Within r²SCAN+D4, Hg_Al (site 1 of 2) in Al2In5P7 (Cm, monoclinic) (on 1 of 6 sublattice sites) (remark: doubtful: it includes the strain energy of another functional's geometry) is found to have a substitutional energy of 2.3 eV.

Within PBE+D3, Si_Al in ordered Ga0.5Al0.5As (P-4m2, tetragonal) (doped at 1 in 8, biaxially strained by +2% in the (001) plane) (remark: doubtful: it includes the strain energy of another functional's geometry) is found to have a substitutional energy of 1.7 eV.

Within DFT (PBE), Sn_Sb in Al3As2Sb (I-4m2, tetragonal) (on 1 of 5 sublattice sites) is found to have a substitutional energy of 1.4 eV.

Sn_Zn in Al5Zn2 (C2/m, monoclinic) (in-plane biaxial strain of +1.5%, (001) orientation (pseudocubic {311}), 1-in-10 substitution) was studied in vdW-DF-cx (remark: doubtful: it includes the strain energy of another functional's geometry), where its substitutional energy equals 0.3 eV.

Within r²SCAN+rVV10, Ga_Cd in ordered CdTe0.5Se0.5 (P-4m2, tetragonal) (on 1 of 16 sublattice sites) (remark: doubtful) is found to have a substitutional energy of 1.0 eV.

Te_Br (13-fold site) in phosgenite-type Pb2CO3Br2 (on 1 of 8 sublattice sites) was studied in SCAN (remark: doubtful: it includes the strain energy of another functional's geometry), where its substitutional energy equals 2.8 eV.

Within DFT (PBEsol), Ag substituting for Cu in AlCu (P4/mmm) (under +1.5% of biaxial strain in the (001) plane, 1 in 16) is found to have a substitutional energy of 0.5 eV.

Ni_Si (next to 2 Mo, 5 Si and 3 W) in MoW2Si6 (C2/m, monoclinic) (on 1 of 30 sublattice sites) was studied in SevenNet-l3i5 (machine-learned potential), where its substitutional energy equals 0.8 eV.